First-principles data

Compound & Space group & Method & Calculated band gap [eV] \\
\hline
La2ZnO4 & Cmce, No. 64 & HSEsol & 3.16 \\
ordered Ba0.2Sr0.8O & C2/m, No. 12 & r²SCAN & 3.41 \\